Computed values

Q: What does r²SCAN give for Sc3AlO (#221) (at the lattice parameters of Sc3GaO)?
A: The nearest-neighbor distance averaged over all atoms is 2.348 Å and the average Al-site bond length (12 nearest neighbors) is 3.066 Å.

Q: What does r²SCAN give for Ga2S2Te (#109) (under biaxial strain of +1.5% in the (110) plane, other dimensions fixed)?
A: The nearest-neighbor distance averaged over all atoms is 2.361 Å, the distance from tellurium to the closest atom in its first coordination shell is 2.566 Å and the longest Te–X distance (X = first-shell neighbor) is 2.566 Å.

Task: estimate the r²SCAN result for ScZnGaSi (#47) (at the lattice parameters of ScZnGaAl).
Answer: nearest-neighbor distance averaged over all atoms 2.844 Å and average Si-site bond length (12 nearest neighbors) 2.861 Å

Q: What does r²SCAN give for Zn4As2IBr (I-4) (+1.6% biaxial strain in the (100) plane, other dimensions held)?
A: The nearest-neighbor distance averaged over all atoms is 2.499 Å, the distance from iodine to the closest atom in its first coordination shell is 2.881 Å and the longest I–X distance (X = first-shell neighbor) is 2.886 Å.